First-principles data

single interstitial Rh atom in a-SiO₂, mean over cells' lowest sites | r2SCAN+rVV10 on r2SCAN geometries (remark: not checked against measurements; a learned potential made the glass; inside a band) | (3+/2+) level relative to the valence band maximum: -1.07 eV
β-silicon nitride, complex formed by antisite silicon on the nitrogen sublattice and a nitrogen-site vacancy, on the N site with 3 Si neighbours at a mean 1.74 Å and the N site with 3 Si neighbours at a mean 1.74 Å, net spin 1 μB at charge -1 and 0 μB at charge -2 | HSE (remark: one charge is never the lowest (negative U)) | (−/2−) level relative to the valence band maximum: 3.60 eV | (−/2−) level's depth below the conduction band minimum: 2.17 eV
HfSiO4 (space group I41/amd), interstitial W | r2SCAN with HSE06 band edges (remark: a lower state may be missing; spin-orbit coupling matters here, and is left out; less sure for a partly filled d or f shell; an unsure finite-size correction; the host's gap may be too narrow) | (2−/4−) level relative to the valence band maximum: 6.13 eV | (2−/4−) level's depth below the conduction band minimum: 1.12 eV
free-standing puckered SnSe ML with C at one Se site | rev-vdW-DF2 (remark: one charge is never the lowest in HSE06 (negative U); an unsure charge correction; such values missed their lab check) | (−/2−) level relative to the valence band maximum: 0.65 eV | (−/2−) level's depth below the conduction band minimum: 0.37 eV | vacuum-referenced (-1/-2) charge transition level: -3.89 eV
rhombohedral antimony telluride (space group R-3m), hydrogen at an interstitial site | HSE (remark: an unsure finite-size correction; a lower state may be missing; spin-orbit coupling matters here, and is left out; a charge may not be stable; this method missed its lab check) | (+/−) level relative to the valence band maximum: 0.09 eV | (+/−) level's depth below the conduction band minimum: 0.34 eV
an adatom of Zr on free-standing monolayer 2H-MoS2 | rev-vdW-DF2 (remark: such values missed their lab check) | (2+/+) level relative to the valence band maximum: 0.04 eV | (2+/+) level's depth below the conduction band minimum: 1.69 eV | vacuum-referenced (+2/+1) charge transition level: -6.12 eV
zinc-blende aluminum phosphide (space group F-43m), arsenic at an interstitial site | DD-RSH-CAM (remark: a lower state may be missing; the guest may have taken a host atom's site; this method missed its lab check) | (3+/+) level relative to the valence band maximum: 0.50 eV | (3+/+) level's depth below the conduction band minimum: 1.99 eV
O on an outer site of N in free-standing monolayer MoSi2N4 | r2SCAN+rVV10 with spin–orbit coupling (remark: depends on the cell's size; such values missed their lab check) | (0/−) level relative to the valence band maximum: 2.30 eV | (0/−) level's depth below the conduction band minimum: -0.40 eV | vacuum-referenced (0/-1) charge transition level: -3.17 eV